First-principles data

Calculations on N on O's site in wurtzite ZnO [P63mc] (charge 0, spin 1/2, about Cs symmetry, nucleus: Zn with 3 O at 1.96 to 1.98 Å and 1 N at 2.01 Å, 2.01 Å from the atom with the most spin) with r2SCAN on HSE06 geometries (remark: its structure isn't quite that of the measured centre; the isotropic part lacks core polarization) yield an isotropic ⁶⁷Zn hyperfine coupling a of -10.5 MHz and an axial ⁶⁷Zn hyperfine coupling b (A∥ = a + 2b) of 6.53 MHz.